- Ca3Mn2O8 (space group R-3m): HSE06 calculated lowest direct bandgap 3.53 eV
- TlNpMoO₆ (space group P3̄1c): HSE06 calculated lowest direct bandgap 2.62 eV